DFT results

Within PET-OMat-S (machine-learned potential), monoclinic CsPdBr<sub>3</sub> (010) [No. 12] (film 5.4 angstroms in thickness) is found to have a surface energy σ of 0.04 J/m^2.
Within r2SCAN+SOC, NiAs-type TiSe (11-20) (film 6.7 angstroms in thickness) (remark: doubtful: it includes the strain energy of another functional's geometry) is found to have a surface energy σ of 0.91 J/m^2.
tetragonal Hf<sub>5</sub>Se<sub>4</sub> (110) [No. 87] (film 7.3 angstroms in thickness) was studied in HSE (remark: doubtful: it includes the strain energy of another functional's geometry), where its surface energy σ equals 0.58 J/m^2.
Within PET-MAD-S 1.6 (machine-learned potential), hexagonal TaSn<sub>2</sub> (0001) [No. 181] (film 12.3 angstroms in thickness) is found to have a surface energy σ of 1.20 J/m^2.
hexagonal Mg<sub>2</sub>InN (11-20) [No. 194] (film 6.4 angstroms in thickness) was studied in GGA-PBEsol (remark: doubtful: the cells may differ in a second way, such as a distortion that only some of them made, so their differences needn't come from the stated change), where its surface energy σ equals 1.16 J/m^2.
Within r²SCAN, monoclinic Pt<sub>2</sub>Ni<sub>5</sub>Ga<sub>2</sub> (110) [No. 12] (film 13.5 angstroms in thickness) is found to have a surface energy σ of 2.17 J/m^2.
rhombohedral MgHf<sub>2</sub>C (11-20) [No. 166] (film 4.9 angstroms in thickness) was studied in r²SCAN, where its surface energy σ equals 2.22 J/m^2.
Within SevenNet-l3i5 (machine-learned potential), tetragonal Zr<sub>2</sub>AgAl<sub>2</sub> (100) [No. 127] (film 13.2 angstroms in thickness) is found to have a surface energy σ of 1.36 J/m^2.
Within r2SCAN+SOC, rhombohedral AuCuSn<sub>2</sub> (11-20) [No. 148] (film 11.0 angstroms in thickness) (remark: doubtful: it includes the strain energy of another functional's geometry) is found to have a surface energy σ of 0.75 J/m^2.
Within GGA-PBEsol, the (11-20) surface of MgCuP [P63mc] (3.9 Å film) is found to have a surface energy σ of 1.15 J/m^2.
Within GGA-PBEsol, the (110) surface of TaMn4Al3 [P4/mmm] (10.6 Å film) is found to have a surface energy σ of 2.23 J/m^2.
Within LDA, the (11-20) surface of V2CS [R-3m] (9.1 Å film) (remark: doubtful: it includes the strain energy of another functional's geometry) is found to have a surface energy σ of 2.66 J/m^2.
Within GGA-PBEsol, the (11-20) surface of YRhAl4Ge2 [R-3m] (8.2 Å film) is found to have a surface energy σ of 1.37 J/m^2.
monoclinic Pb<sub>4</sub>CdTe<sub>5</sub> (100) [No. 12] (film 15.4 angstroms in thickness) was studied in vdW-DF (remark: doubtful: it includes the strain energy of another functional's geometry), where its surface energy σ equals 0.39 J/m^2.
the cubic BaSnF6 (001) surface [Fm-3m] (9.1 Å slab) was studied in LDA (remark: doubtful: it includes the strain energy of another functional's geometry), where its surface energy σ equals 0.28 J/m^2.
Within HISS, orthorhombic HfZrZn<sub>4</sub> (100) [No. 71] (film 6.4 angstroms in thickness) (remark: doubtful: it includes the strain energy of another functional's geometry) is found to have a surface energy σ of 1.86 J/m^2.
monoclinic Rh<sub>2</sub>CuAl<sub>8</sub> (010) [No. 12] (film 13.6 angstroms in thickness) was studied in r²SCAN, where its surface energy σ equals 1.09 J/m^2.
tetragonal Pd<sub>3</sub>AuZn<sub>4</sub> (110) [No. 123] (film 4.1 angstroms in thickness) was studied in GGA-PBEsol, where its surface energy σ equals 1.42 J/m^2.
Within GGA-PBEsol, rhombohedral Ir<sub>2</sub>Ni<sub>3</sub> (10-11) [No. 166] (film 6.8 angstroms in thickness) is found to have a surface energy σ of 2.82 J/m^2.
Within r²SCAN, monoclinic Sb<sub>6</sub>S<sub>2</sub>Te<sub>7</sub> (110) [No. 12] (film 8.2 angstroms in thickness) is found to have a surface energy σ of 0.18 J/m^2.
Within GGA-PBEsol, pseudobrookite Sc<sub>2</sub>TiO<sub>5</sub> (010) (film 10.2 angstroms in thickness) is found to have a surface energy σ of 1.13 J/m^2.
The (010) surface of Ag2InSe2S [Cc] (6.2 Å film) was studied in r²SCAN, where its surface energy σ equals 0.44 J/m^2.
tetragonal Sr<sub>5</sub>Se<sub>4</sub>Te (100) [No. 87] (film 19.9 angstroms in thickness) was studied in PET-OMAD-S+D3(BJ) (machine-learned potential), where its surface energy σ equals 0.81 J/m^2.
Within r2SCAN+SOC, the (010) surface of Sc2Te3 [Immm] (11.5 Å film) (remark: doubtful: it includes the strain energy of another functional's geometry) is found to have a surface energy σ of 0.28 J/m^2.